First-principles data

TiPS3 (R-3, no. 148) / DFT-LDA (remark: doubtful) / highest spin magnetic moment among all atomic sites 0.000 Bohr magnetons
MnFeNi2(1 0 0) (I-4m2, no. 119), 7.0-Å-thick slab / DFT (PBEsol) (remark: not the ground state) / highest spin magnetic moment among all atomic sites 3.555 Bohr magnetons